Computed values

At the r2SCAN level, La2Pt3P (Fmmm) shows a shear modulus of 30.5 GPa, a Young's modulus of elasticity of 84.3 GPa, a Poisson coefficient of 0.38, a density ρ of 11.2 g/cm^3, a bulk modulus of elasticity of 115 GPa and a universal anisotropy index A^U of 0.51.

Measurements on AlH8KN4 (α, orthorhombic) find a density of 1.47 g/cm³ (calculated from X-ray cell). According to r2SCAN, alpha-AlH8KN4 has a shear modulus of 8.7 GPa, a Young's modulus of elasticity of 22.1 GPa, a Poisson coefficient of 0.28, a density ρ of 1.53 g/cm^3, a bulk modulus of elasticity of 16.5 GPa and a universal anisotropy index A^U of 0.59.

According to r2SCAN, La2Mg6Ga3 (P-62m) has a shear modulus of 24.4 GPa, a Young's modulus of elasticity of 62.7 GPa, a Poisson coefficient of 0.28, a density ρ of 3.93 g/cm^3, a bulk modulus of elasticity of 48.3 GPa and a universal anisotropy index A^U of 0.12.

According to r²SCAN+rVV10, monoclinic C10H10K2O8S2 (P21/c) has a shear modulus of 6.6 GPa, a Young's modulus of elasticity of 17.9 GPa, a Poisson coefficient of 0.36, a density ρ of 1.89 g/cm^3, a bulk modulus of elasticity of 17.8 GPa and a universal anisotropy index A^U of 3.5.

At the r2SCAN level, Mg2Rh3P (R-3m) shows a shear modulus of 71.4 GPa, a Young's modulus of elasticity of 187 GPa, a Poisson coefficient of 0.31, a density ρ of 7.19 g/cm^3, a bulk modulus of elasticity of 163 GPa and a universal anisotropy index A^U of 0.33.

At the r2SCAN level, monoclinic C3Hf2Ta2 (C2/m) shows a shear modulus of 144 GPa, a Young's modulus of elasticity of 358 GPa, a Poisson coefficient of 0.25, a density ρ of 13.6 g/cm^3, a bulk modulus of elasticity of 237 GPa and a universal anisotropy index A^U of 0.11.

At the r2SCAN level, rhombohedral Cu7Mg6 (R-3m) shows a shear modulus of 32.4 GPa, a Young's modulus of elasticity of 86.2 GPa, a Poisson coefficient of 0.33, a density ρ of 4.99 g/cm^3, a bulk modulus of elasticity of 84.0 GPa and a universal anisotropy index A^U of 0.58.

When TbBe13 (Fm-3c) is measured, the density is 3.404 g/cm³ (X-ray density). At the r2SCAN level, TbBe13 (Fm-3c) shows a shear modulus of 132 GPa, a Young's modulus of elasticity of 287 GPa, a Poisson coefficient of 0.08, a density ρ of 3.46 g/cm^3, a bulk modulus of elasticity of 114 GPa and a universal anisotropy index A^U of 0.02.

At the r2SCAN level, NdNi9Si2 (I41/amd) shows a shear modulus of 85.1 GPa, a Young's modulus of elasticity of 222 GPa, a Poisson coefficient of 0.30, a density ρ of 8.30 g/cm^3, a bulk modulus of elasticity of 186 GPa and a universal anisotropy index A^U of 0.00.

According to r²SCAN+rVV10, triclinic C18H32MnN2O8P2 (P-1) has a shear modulus of 7.9 GPa, a Young's modulus of elasticity of 20.7 GPa, a Poisson coefficient of 0.32, a density ρ of 1.55 g/cm^3, a bulk modulus of elasticity of 15.6 GPa and a universal anisotropy index A^U of 6.6.

At the r²SCAN+rVV10 level, rhombohedral Br6MgRb4 (R-3c) shows a shear modulus of 10.1 GPa, a Young's modulus of elasticity of 25.2 GPa, a Poisson coefficient of 0.25, a density ρ of 3.66 g/cm^3, a bulk modulus of elasticity of 17.0 GPa and a universal anisotropy index A^U of 0.13.

According to r2SCAN, hexagonal BaPdZn (P63/mmc) has a shear modulus of 17.4 GPa, a Young's modulus of elasticity of 46.5 GPa, a Poisson coefficient of 0.34, a density ρ of 6.43 g/cm^3, a bulk modulus of elasticity of 45.9 GPa and a universal anisotropy index A^U of 0.34.